Calculated properties

Formula, Case, Theory, Remark, Surface stress along the cell's 5.90 Å edge (positive if tensile) [N/m], Surface stress perpendicular to the cell's 5.90 Å edge (positive if tensile) [N/m], Magnitude of the shear surface stress along the cell's 5.90 Å edge [N/m]
free-standing (110)-cut membrane of rutile-structured TiO2 (P42/mnm) comprising 4 cationic layers, "2×1 supercell, 2 HCl adsorbed on each surface per 38 Å² cell", r2SCAN+rVV10, not checked against measurements, -2.13, 0.22, 0.01